First-principles data

gas-phase formation of AlH₃ and BH₂Cl from AlH₂Cl and BH₃ via ligand exchange by ωB97M-V//ωB97X-D3(BJ) (remark: not checked against measurements) => ΔH of reaction at 298 K 64.2 kJ mol⁻¹, ΔG of reaction at 100 °C and 1 bar 64.1 kJ mol⁻¹, ΔG of reaction at 200 °C and 1 bar 64.2 kJ mol⁻¹, ΔG of reaction at 300 °C and 1 bar 64.3 kJ mol⁻¹, ΔG of reaction at 400 °C and 1 bar 64.3 kJ mol⁻¹
gas-phase formation of MoF₄I and AlFI₂ from MoF₅ and AlI₃ via ligand exchange by CCSD(T)//ωB97X-D3(BJ) (remark: not checked against measurements) => ΔH of reaction at 298 K -52.7 kJ mol⁻¹
the gas-phase protolysis Ta(CH3O)2I3 + CH3OH → Ta(CH3O)3I2 + HI by PW6B95-D3(BJ)//ωB97X-D3(BJ) (remark: the same calculation in ωB97M-V missed its lab check on transition metals' reaction enthalpies) => ΔH of reaction at 298 K -14.7 kJ mol⁻¹
vapor-phase protonolysis of Ir(Me-amd)(CO)₂ with HI, releasing N,N'-dimethylacetamidine (HMe-amd) and leaving IrI(CO)₂, HMe-amd: N,N'-dimethylacetamidine, Me-amd: N,N'-dimethylacetamidinate by r²SCAN-D4//ωB97X-D3(BJ) (remark: the same calculation in ωB97M-V missed its lab check on transition metals' reaction enthalpies) => ΔH of reaction at 298 K 43.4 kJ mol⁻¹
gas-phase formation of MoOClF₃ and SiCl₃F from MoOF₄ and SiCl₄ via ligand exchange by PW6B95-D3(BJ)//ωB97X-D3(BJ) (remark: not checked against measurements) => ΔH of reaction at 298 K -35.9 kJ mol⁻¹
gas-phase addition MoO2Cl2 + SiH3N(CH3)2 → MoO(N(CH3)2)(SiH3O)Cl2 by PW6B95-D3(BJ)//ωB97X-D3(BJ) (remark: not checked against measurements) => ΔH of reaction at 298 K -81.2 kJ mol⁻¹
gas-phase ligand exchange TiCpCl3 + Al(CH3)3 → Ti(CH3)Cl3 + Al(CH3)2Cp by CCSD(T)//ωB97X-D3(BJ) (remark: not checked against measurements) => ΔH of reaction at 298 K 114.9 kJ mol⁻¹
gas-phase formation of TaH₄Br and BH₂Br from TaH₃Br₂ and BH₃ via ligand exchange by PW6B95-D3(BJ)//ωB97X-D3(BJ) (remark: not checked against measurements) => ΔH of reaction at 298 K 116.4 kJ mol⁻¹
homogeneous gas-phase protolytic reaction between Ta(NH₂)₂F₃ and NH₃ producing Ta(NH₂)₃F₂ and HF by PBE0-D3(BJ)//ωB97X-D3(BJ) (remark: the same calculation in ωB97M-V missed its lab check on transition metals' reaction enthalpies) => ΔH of reaction at 298 K 88.3 kJ mol⁻¹
homogeneous gas-phase protolytic reaction between In(NH₂)₂F and NH₃ producing In(NH₂)₃ and HF by r²SCAN-D4//ωB97X-D3(BJ) => ΔH of reaction at 298 K 69.3 kJ mol⁻¹
gas-phase protolysis TiCpCl3 + N2H4 → Ti(NH2NH)CpCl2 + HCl by PW6B95-D3(BJ)//ωB97X-D3(BJ) (remark: the same calculation in ωB97M-V missed its lab check on transition metals' reaction enthalpies) => ΔH of reaction at 298 K 14.5 kJ mol⁻¹
homogeneous gas-phase protolytic reaction between ReCl₅ and HCOOH producing Re(HCOO)Cl₄ and HCl by r²SCAN-D4//ωB97X-D3(BJ) (remark: the same calculation in ωB97M-V missed its lab check on transition metals' reaction enthalpies; strong spin-orbit coupling is left out) => ΔH of reaction at 298 K -6.3 kJ mol⁻¹
homogeneous gas-phase protolytic reaction between SiH(CH₃)₂(NH₂) and NH₃ producing SiH(CH₃)(NH₂)₂ and CH₄ by r²SCAN-D4//ωB97X-D3(BJ) => ΔH of reaction at 298 K -66.8 kJ mol⁻¹
the gas-phase ligand exchange GeCl4 + In(CH3)3 → GeCl3CH3 + In(CH3)2Cl by PBE0-D3(BJ)//ωB97X-D3(BJ) (remark: not checked against measurements) => ΔH of reaction at 298 K -114.5 kJ mol⁻¹
gas-phase formation of TiH₄ and AlH₂F from TiH₃F and AlH₃ via ligand exchange by ωB97M-V//ωB97X-D3(BJ) (remark: not checked against measurements) => ΔH of reaction at 298 K 55.2 kJ mol⁻¹, ΔG of reaction at 100 °C and 1 bar 55.1 kJ mol⁻¹, ΔG of reaction at 200 °C and 1 bar 55.1 kJ mol⁻¹, ΔG of reaction at 300 °C and 1 bar 55.0 kJ mol⁻¹, ΔG of reaction at 400 °C and 1 bar 54.9 kJ mol⁻¹
gas-phase reaction Ru(C2H5)Cp(CO)2 + Si(OH)(OSiH3)3 → Ru(C2H5)(OH)(CO)2 + Si(OSiH3)3(cyclo[CHCHCHCHCH]), second reactant: a molecular model of a lone silanol; surface modeled: silica by r²SCAN-D4//ωB97X-D3(BJ) (remark: not checked against measurements) => ΔH of reaction at 298 K 247.4 kJ mol⁻¹
gas-phase reaction Ru(cyclo[CHCHCHCHN])(EtCp) + SiF(OSiH3)3 → Ru(cyclo[CHCHCHCHN])F + Si(OSiH3)3(cyclo[C(CH2CH3)CHCHCHCH]), second reactant: a molecular model of a fluoride; surface modeled: silica by ωB97M-V//ωB97X-D3(BJ) (remark: not checked against measurements) => ΔH of reaction at 298 K 390.9 kJ mol⁻¹, ΔG of reaction at 100 °C and 1 bar 385.0 kJ mol⁻¹, ΔG of reaction at 200 °C and 1 bar 383.5 kJ mol⁻¹, ΔG of reaction at 300 °C and 1 bar 382.0 kJ mol⁻¹, ΔG of reaction at 400 °C and 1 bar 380.6 kJ mol⁻¹
the gas-phase reaction MoO2Br2 + Si(NH2)(OSiH3)3 → MoO(OSi(OSiH3)3)(NH2)Br2, second reactant: a molecular model of an amino group on oxide; surface modeled: silicon oxynitride by PW6B95-D3(BJ)//ωB97X-D3(BJ) (remark: not checked against measurements; the new group bends back onto the metal, which a surface may not allow) => ΔH of reaction at 298 K -60.6 kJ mol⁻¹
the gas-phase insertion IrCl3 + SiCl2 → Ir(SiCl3)Cl2 by r²SCAN-D4//ωB97X-D3(BJ) (remark: the same calculation in ωB97M-V missed its lab check on transition metals' reaction enthalpies; strong spin-orbit coupling is left out) => ΔH of reaction at 298 K -326.0 kJ mol⁻¹
gas-phase formation of W(CH₃)₅Cl and Al(CH₃)Cl₂ from W(CH₃)₆ and AlCl₃ via ligand exchange by PBE0-D3(BJ)//ωB97X-D3(BJ) (remark: not checked against measurements) => ΔH of reaction at 298 K -20.0 kJ mol⁻¹
homogeneous gas-phase protolytic reaction between SiH₂I₂ and (CH₃)₃CNH₂ producing SiHI₂NHC(CH₃)₃ and H₂ by ωB97M-V//ωB97X-D3(BJ) => ΔH of reaction at 298 K -61.9 kJ mol⁻¹, ΔG of reaction at 100 °C and 1 bar -40.7 kJ mol⁻¹, ΔG of reaction at 200 °C and 1 bar -34.6 kJ mol⁻¹, ΔG of reaction at 300 °C and 1 bar -28.7 kJ mol⁻¹, ΔG of reaction at 400 °C and 1 bar -23.0 kJ mol⁻¹
gas-phase formation of WH₃Cl₂ and AlH₂Cl from WH₂Cl₃ and AlH₃ via ligand exchange by PBE0-D3(BJ)//ωB97X-D3(BJ) (remark: not checked against measurements; a structure keeps a stray imaginary mode; strong spin-orbit coupling is left out) => ΔH of reaction at 298 K -55.6 kJ mol⁻¹
the gas-phase protolysis Al(NH2)F2 + NH3 → Al(NH2)2F + HF by CCSD(T)//ωB97X-D3(BJ) => ΔH of reaction at 298 K 92.1 kJ mol⁻¹
homogeneous gas-phase protolytic reaction between TaH₂Cl₃ and H₂ producing TaH₃Cl₂ and HCl by CCSD(T)//ωB97X-D3(BJ) (remark: the same calculation in ωB97M-V missed its lab check on transition metals' reaction enthalpies) => ΔH of reaction at 298 K 134.3 kJ mol⁻¹
insertion reaction Nb(CH₃)₃Cl₂ + SiF₂ → Nb(SiF₂CH₃)(CH₃)₂Cl₂ in the gas phase by ωB97M-V//ωB97X-D3(BJ) (remark: this method missed its lab check on transition metals' reaction enthalpies) => ΔH of reaction at 298 K -153.4 kJ mol⁻¹, ΔG of reaction at 100 °C and 1 bar -85.9 kJ mol⁻¹, ΔG of reaction at 200 °C and 1 bar -68.0 kJ mol⁻¹, ΔG of reaction at 300 °C and 1 bar -50.3 kJ mol⁻¹, ΔG of reaction at 400 °C and 1 bar -32.9 kJ mol⁻¹
the gas-phase reaction cyclo[CH2CH2CHCHCHCHCHCH] → cyclo[CH2CHCHCHCHCHCHCH] + H by optB88-vdW//PBE0-D3(BJ) => molar reaction enthalpy at 298 K 228.2 kJ mol⁻¹
homogeneous gas-phase protolytic reaction between SiHCl₂N(CH₃)₂ and HCl producing SiCl₃N(CH₃)₂ and H₂ by PW6B95-D3(BJ)//ωB97X-D3(BJ) => ΔH of reaction at 298 K -82.2 kJ mol⁻¹
the gas-phase ligand exchange AlH(CH3)2 + SiCl(CH3)3 → AlH(CH3)Cl + Si(CH3)4 by ωB97M-V//ωB97X-D3(BJ) (remark: not checked against measurements) => ΔH of reaction at 298 K -55.0 kJ mol⁻¹, ΔG of reaction at 100 °C and 1 bar -49.0 kJ mol⁻¹, ΔG of reaction at 200 °C and 1 bar -47.7 kJ mol⁻¹, ΔG of reaction at 300 °C and 1 bar -46.4 kJ mol⁻¹, ΔG of reaction at 400 °C and 1 bar -45.2 kJ mol⁻¹
gas-phase protolysis Rh(CH2CHCHCH2)Cp + HI → Rh(CH₂CHCHCH₂)I + CpH by ωB97M-V//ωB97X-D3(BJ) (remark: this method missed its lab check on transition metals' reaction enthalpies) => ΔH of reaction at 298 K 69.4 kJ mol⁻¹, ΔG of reaction at 100 °C and 1 bar 54.2 kJ mol⁻¹, ΔG of reaction at 200 °C and 1 bar 50.7 kJ mol⁻¹, ΔG of reaction at 300 °C and 1 bar 47.4 kJ mol⁻¹, ΔG of reaction at 400 °C and 1 bar 44.4 kJ mol⁻¹
gas-phase abstraction reaction between Rh(Me-amd)(CO)₂ and CH₃ producing Rh(CH₃NC(CH₂)NCH₃)(CO)₂ plus CH₄, Me-amd: N,N'-dimethylacetamidinate by r²SCAN-D4//ωB97X-D3(BJ) (remark: the same calculation in ωB97M-V missed its lab check on transition metals' reaction enthalpies) => ΔH of reaction at 298 K -42.2 kJ mol⁻¹
the gas-phase oxidative addition IrH(PF3)3 + CH3CH2I → IrH(C2H5)I(PF3)3 by ωB97M-V//ωB97X-D3(BJ) (remark: this method missed its lab check on transition metals' reaction enthalpies) => ΔH of reaction at 298 K -139.7 kJ mol⁻¹, ΔG of reaction at 100 °C and 1 bar -61.7 kJ mol⁻¹, ΔG of reaction at 200 °C and 1 bar -40.3 kJ mol⁻¹, ΔG of reaction at 300 °C and 1 bar -18.8 kJ mol⁻¹, ΔG of reaction at 400 °C and 1 bar 2.5 kJ mol⁻¹
the gas-phase silylation BBr3 + Si2Cl6 → BBr2SiCl3 + SiBrCl3 by ωB97M-V//ωB97X-D3(BJ) (remark: not checked against measurements) => ΔH of reaction at 298 K -13.1 kJ mol⁻¹, ΔG of reaction at 100 °C and 1 bar -19.7 kJ mol⁻¹, ΔG of reaction at 200 °C and 1 bar -21.6 kJ mol⁻¹, ΔG of reaction at 300 °C and 1 bar -23.5 kJ mol⁻¹, ΔG of reaction at 400 °C and 1 bar -25.4 kJ mol⁻¹